r²SCAN+DMFT at 300 K with a fixed double counting predicts that rhombohedral GaCo4Ge3 (space group #146) (double counting: fixed, bands: r2scan, kelvin: 300) (remark: with mostly assumed scattering) has a κ_el (DMFT, PM phase, T = 300 K) of 6.0 W/m-K.